Calculated properties

compound & symmetry & case & theory & result \\
\hline
TaNbP4 & Cm & (010) surface, 8.1 Å film & PBEsol & surface energy 2.13 J/m² \\
W$_{2}$MoC$_{3}$ & P$\bar{6}$m2, hexagonal & P replacing C (PC) (next to 3 Mo and 3 W), 16.7% P doping & r2SCAN & density of states within about 0.4 eV of the Fermi level 0.205 states/eV per atom \\